Task: estimate the PW6B95-D3(BJ)//ωB97X-D3(BJ) result for the product complex of the gas-phase reaction MoH2Cp2 + Si(NH2)4 → MoH2(NH2)Cp + Si(NH2)3(cyclo[CHCHCHCHCH]) (singlet; second reactant: a molecular model of an amino group; surface modeled: silicon nitride) (remark: not checked against measurements).
Answer: enthalpy change from the free reactants at 298 K 181.4 kJ/mol

Task: estimate the RPBE-D3(0) on r2SCAN+rVV10 geometries result for atomic sulfur (one atom) on free-standing pristine ML 1H-WSe2 (remark: r2SCAN+rVV10 missed the one such barrier measured; bonds of the sheet break open; the guest pulls one of the sheet's atoms from its place; partly strain, at r2SCAN+rVV10's lattice constant).
Answer: TS energy for crossing the sheet (free-atom reference) 2.18 eV

Task: estimate the r2SCAN result for In_Hf defect near the interface between amorphous HfO2 and the amorphous In3GaZn2O8 beneath it (within a-In3GaZn2O8, 0.0 Å beyond interface 1, first shell of 6 O) (remark: one site in one model; the glass itself may hold the carrier; involves a charge at which the stack's own anions bond to each other; the same calculation in HSE06 missed its lab check).
Answer: defect level (+1/-1) above E_V of a-In3GaZn2O8 0.23 eV

Q: What does rev-vdW-DF2 give for solid Ti(C8H14NO2)2(OtBu)2 (C8H14NO2 has SMILES CC1(C)COC(C(C)(C)[O-])=N1) (molecular crystal, space group P21/c, 4 formula units per primitive cell, hypothetical packing copied from the Zr analogue, an ordered model of a disordered crystal)?
A: The ρ is 1.199 g cm⁻³ and the lattice parameter (unique axis) is 18.633 Å.

Q: What does r2SCAN ΔSCF on r2SCAN+rVV10 geometries give for a Cl atom (bonded to Si of the surface) of the adsorbed product of the step SiCl3* → SiCl2* + Cl* (earlier: Si2Cl6 dissociates at its bond to SiCl3; SiCl3 = trichlorosilyl) on clean (100) surface of silicon with p(2×2) ordering of buckled dimers (adsorbed at a surface density of 0.85 × 10¹⁴ per cm²) (remark: not checked against measurements; the product may have lower forms)?
A: The Cl 2p3/2 core-level shift (CLS) from the line of Cl bound to Si in gas-phase Si2Cl6 is -2.46 eV, the Cl 2p3/2 BE shift, initial-state part (reference: Cl bonded to Si in gas-phase Si2Cl6) is -0.53 eV and the final-state component ΔE_final of the Cl 2p3/2 shift from Cl bonded to Si in Si2Cl6 gas is -1.93 eV.

Q: What does optB88-vdW//rev-vdW-DF2 give for breakdown of CH2CH already adsorbed on Al/Ru-terminated RuAl(110) into CH2* and CH* (remark: the same calculation in rev-vdW-DF2 missed its lab check)?
A: The activation barrier relative to the adsorbed reactant is 1.07 eV.

Task: estimate the HSE06-D3(BJ)//r2SCAN+rVV10 result for the etch step (*Ge)(*GeH)2Ge• + CH3Cl(g) → (*Ge)(*GeH)2GeCl + CH3(g) (the dangling bond taking Cl from CH3Cl) on Ge(110), with one H on each top Ge atom (1.36 nm² cell) (remark: not checked against measurements).
Answer: E_ads of the reactant (negative if bound) -0.26 eV, reaction energy from separated reactants to separated products -0.07 eV, final-state energy relative to the separated reactants (products still adsorbed) -0.22 eV and E_des of the gaseous product 0.15 eV

Q: What does optB86b-vdW on r2SCAN geometries give for vacancy-assisted Rh migration in trigonal C1 W2 (space group P-31m) (W-site substitutional–vacancy pair, vacancy also on the W site) (remark: not checked against measurements; activation energies built on it missed their lab check)?
A: The E_m along [001] is 2.92 eV, the upper bound on the migration barrier for three-dimensional diffusion is 3.21 eV and the highest saddle-point energy for solute jumps, relative to the most stable solute–vacancy pair is 1.88 eV.